Calculated properties

N2O adsorbed on Mo(110) precovered with 1.7 C6H6 per nm², 1.75 nm² cell by rev-vdW-DF2 (remark: an adsorbed state may be short-lived; it may split as it lands) → net atoms-in-molecules (AIM) charge of the adsorbate -1.73 e, adsorption-induced work function shift Δφ 0.16 eV, harmonic ν_max of the adsorbate 1094 cm⁻¹
WCl6 adsorbate on a tetragonal WSi2(112) slab with Si termination and a pre-existing I adlayer of 4.8 atoms nm⁻², 1.24 nm² cell by rev-vdW-DF2 (remark: the layer rearranges into a higher form than its reference, and a lower one may exist) → net atoms-in-molecules (AIM) charge of the adsorbate -0.39 e, adsorption-induced work function shift Δφ 0.48 eV, harmonic ν_max of the adsorbate 375 cm⁻¹
AlHCp adsorbed on Al-terminated NiAl(100) by rev-vdW-DF2 (remark: an adsorbate's ring lies on the surface, and has nearly left its metal) → net atoms-in-molecules (AIM) charge of the adsorbate -3.06 e, Δφ on adsorption at 1.0 nm² per adsorbate -0.07 eV, harmonic ν_max of the adsorbate 2950 cm⁻¹
MoO2Cl2 on an initially clean (110) surface of InAs, coverage 0.64 per nm², intact by r2SCAN+rVV10 → net QTAIM charge of the adsorbate -0.55 e, adsorption-induced vacuum level shift 0.36 eV
NiCl on Si-terminated NiSi2(111) with 15.6 Ni atoms per nm² preadsorbed, 1.15 nm² cell by rev-vdW-DF2 → net atoms-in-molecules (AIM) charge of the adsorbate -0.33 e, adsorption-induced work function shift Δφ 0.27 eV, harmonic ν_max of the adsorbate 335 cm⁻¹
adsorbed Rh(c-CCHCHCHCH)(C2H4)2 on Rh(100) by rev-vdW-DF2 (remark: an adsorbate's ring lies on the surface, and has nearly left its metal) → net atoms-in-molecules (AIM) charge of the adsorbate -0.29 e, Δφ on adsorption at 1.82 nm² per adsorbate -0.76 eV, harmonic ν_max of the adsorbate 3110 cm⁻¹
SiHCl3 adsorbed on Si-terminated NbSi2(10-12) precovered with 6.5 Br per nm², 1.53 nm² cell by rev-vdW-DF2 (remark: the surface itself rearranges) → net atoms-in-molecules (AIM) charge of the adsorbate -0.02 e, adsorption-induced work function shift Δφ 0.18 eV, harmonic ν_max of the adsorbate 2245 cm⁻¹
Ru(cyclo[CH2CHCHCHCHCH])(CO)3 adsorbed on Ru(10-15) precovered with 5.9 CO per nm², 1.69 nm² cell by rev-vdW-DF2 (remark: an adsorbate's ring lies on the surface, and has nearly left its metal; an adsorbed state may be short-lived) → net atoms-in-molecules (AIM) charge of the adsorbate -0.81 e, adsorption-induced work function shift Δφ -0.71 eV, harmonic ν_max of the adsorbate 3064 cm⁻¹
AlMe2(OiPr) adsorbed on fluorinated anatase TiO2(101), with 5.2 terminal F and 5.2 bridging F per nm², coverage 0.86 per nm², intact by r2SCAN+rVV10 → net QTAIM charge of the adsorbate 0.34 e, adsorption-induced vacuum level shift -0.92 eV
Ti(OiPr)4 adsorbed on hydroxylated wurtzite ZnO(0001), with 5.6 bridging OH per nm², coverage 0.69 per nm², intact by r2SCAN+rVV10 (remark: partly dissociated, with a bond stretched by over 18%; the slab has an unscreened polarization field; a bond of the surface opens) → net QTAIM charge of the adsorbate -0.28 e, adsorption-induced vacuum level shift 0.94 eV
OH/α-cristobalite SiO2(101) with 4.9 OCH3 nm⁻², coverage 0.61 per nm², intact by r2SCAN+rVV10 (remark: at best metastable, as a reacted form is lower in r2SCAN+rVV10) → net QTAIM charge of the adsorbate -0.50 e, adsorption-induced vacuum level shift -0.20 eV, adsorbate spin magnetic moment from Hirshfeld partitioning (absolute value) 0.41 μB
NH2 adsorbed on the (111) face of iridium already covered with 1.9 cyclopentadienyl ligands per square nanometer, 1.61 nm² cell by rev-vdW-DF2 (remark: the layer rearranges into a lower form than its reference) → net atoms-in-molecules (AIM) charge of the adsorbate -0.25 e, adsorption-induced work function shift Δφ -0.22 eV, harmonic ν_max of the adsorbate 3415 cm⁻¹
atomic Cu adsorbed on Al/Cu-terminated θ-CuAl2(101) by rev-vdW-DF2 → net atoms-in-molecules (AIM) charge of the adsorbate -0.99 e, Δφ on adsorption at 1.41 nm² per adsorbate 0.00 eV, harmonic ν_max of the adsorbate 162 cm⁻¹
Al(C2H5)3Br adsorbed on Al-terminated D023-ZrAl3(110) by rev-vdW-DF2 → net atoms-in-molecules (AIM) charge of the adsorbate -0.89 e, Δφ on adsorption at 1.47 nm² per adsorbate 0.22 eV, harmonic ν_max of the adsorbate 2999 cm⁻¹
OH adsorbed on AlN(10-10), with one OH on each top Al and one H on each top N, coverage 1.08 per nm², intact by r2SCAN+rVV10 (remark: the surface is metastable, as it has a lower form; at best metastable, as a reacted form is lower in r2SCAN+rVV10; a bond of the surface opens) → net QTAIM charge of the adsorbate -0.85 e, adsorption-induced vacuum level shift -0.43 eV, adsorbate spin magnetic moment from Hirshfeld partitioning (absolute value) 0.00 μB
atomic fluorine on the Si-terminated (011) surface of PtSi (lattice axes b < a < c), precovered with 5.1 F atoms per nm², 1.58 nm² cell by rev-vdW-DF2 (remark: the surface itself rearranges) → net atoms-in-molecules (AIM) charge of the adsorbate -0.84 e, adsorption-induced work function shift Δφ 0.05 eV, harmonic ν_max of the adsorbate 675 cm⁻¹
Si2Cl6 adsorbate on the Si termination of TiSi2(111) (C54 structure) with an existing iodine adlayer of 5.1 atoms nm⁻², 1.36 nm² cell by rev-vdW-DF2 → net atoms-in-molecules (AIM) charge of the adsorbate -0.04 e, adsorption-induced work function shift Δφ -0.07 eV, harmonic ν_max of the adsorbate 593 cm⁻¹
SiH4 on Ru/Si-terminated CsCl-type RuSi(110) precovered with 7.2 Cl atoms per square nanometre, 0.97 nm² cell by rev-vdW-DF2 (remark: the surface itself rearranges; the layer rearranges into a higher form than its reference, and a lower one may exist) → net atoms-in-molecules (AIM) charge of the adsorbate 0.17 e, adsorption-induced work function shift Δφ -0.16 eV, harmonic ν_max of the adsorbate 2227 cm⁻¹
EtSH adsorbed on GaN(0001), with three Cl for every four top Ga atoms, coverage 0.95 per nm², intact by r2SCAN+rVV10 (remark: the slab has an unscreened polarization field) → net QTAIM charge of the adsorbate 0.02 e, adsorption-induced vacuum level shift 0.03 eV
BCl3 adsorbed on β-Si3N4(0001) with 6.0 Si-H and 6.0 NH per nm², coverage 0.67 per nm², intact by r2SCAN+rVV10 → net QTAIM charge of the adsorbate -0.08 e, adsorption-induced vacuum level shift 1.03 eV
CC(O)CHC(O)O* on Pt(111) by rev-vdW-DF2 → net atoms-in-molecules (AIM) charge of the adsorbate -0.79 e, Δφ on adsorption at 1.29 nm² per adsorbate 0.31 eV, harmonic ν_max of the adsorbate 3041 cm⁻¹
CH3CHCCHCCHCH on the Co/Si-terminated (110) surface of CoSi2 by rev-vdW-DF2 → net atoms-in-molecules (AIM) charge of the adsorbate -2.30 e, Δφ on adsorption at 1.21 nm² per adsorbate -0.67 eV, harmonic ν_max of the adsorbate 3044 cm⁻¹
SiH3(NMe2) adsorbed on a free monolayer of MoSe2, coverage 0.66 per nm², intact by r2SCAN+rVV10 → net QTAIM charge of the adsorbate 0.00 e, adsorption-induced vacuum level shift -0.14 eV
EtOH adsorbed on fluorinated bixbyite In2O3(111), with 10.1 F per nm², coverage 0.56 per nm², intact by r2SCAN+rVV10 (remark: one of several forms of this termination; a bond of the surface opens) → net QTAIM charge of the adsorbate 0.09 e, adsorption-induced vacuum level shift -0.53 eV
CH2CH adsorbed on Al/Ru-terminated RuAl(110) by rev-vdW-DF2 (remark: some starts fell apart, so it may be short-lived) → net atoms-in-molecules (AIM) charge of the adsorbate -0.69 e, Δφ on adsorption at 1.01 nm² per adsorbate -0.18 eV, harmonic ν_max of the adsorbate 3034 cm⁻¹
CO on an initially clean (100) surface of NiO, coverage 0.73 per nm², intact by r2SCAN+rVV10 (remark: no Hubbard U) → net QTAIM charge of the adsorbate -0.06 e, adsorption-induced vacuum level shift -0.03 eV, adsorbate spin magnetic moment from Hirshfeld partitioning (absolute value) 0.02 μB
Ta(NMe2)5 adsorbed on hydroxylated hexagonal La2O3(0001), with 10.0 OH per nm², coverage 0.83 per nm², intact by r2SCAN+rVV10 (remark: one of several forms of this termination; the surface is metastable, as it has a lower form; a bond of the surface opens) → net QTAIM charge of the adsorbate -0.11 e, adsorption-induced vacuum level shift 0.94 eV
HfCp(NMe2)3 adsorbed on Si0.5Ge0.5(100), with OH on each dimer's Si and H on its Ge, on alternate sides of the row, coverage 0.82 per nm², intact by r2SCAN+rVV10 (remark: one random arrangement of the alloy) → net QTAIM charge of the adsorbate 0.10 e, adsorption-induced vacuum level shift -0.64 eV
SiH3N(CH3)2 adsorbed on Si-terminated tetragonal MoSi2(112) precovered with 1.8 C6H6 per nm², 1.65 nm² cell by rev-vdW-DF2 (remark: an adsorbed state may be short-lived) → net atoms-in-molecules (AIM) charge of the adsorbate -0.04 e, adsorption-induced work function shift Δφ -0.42 eV, harmonic ν_max of the adsorbate 3058 cm⁻¹
EtOH adsorbed on bare tetragonal W2N(001), of the β-Mo2N type, coverage 0.68 per nm², intact by r2SCAN+rVV10 (remark: the surface is metastable, as it has a lower form) → net QTAIM charge of the adsorbate -0.03 e, ΔWF on adsorption -0.62 eV
N2 on an initially clean (110) surface of InP, coverage 0.68 per nm², intact by r2SCAN+rVV10 → net QTAIM charge of the adsorbate -0.01 e, adsorption-induced vacuum level shift -0.11 eV
adsorbed I atom on the Si-terminated Mo3Si(110) surface precovered with 17.7 Mo atoms/nm², 1.35 nm² cell by rev-vdW-DF2 → net atoms-in-molecules (AIM) charge of the adsorbate -0.45 e, adsorption-induced work function shift Δφ 0.10 eV, harmonic ν_max of the adsorbate 127 cm⁻¹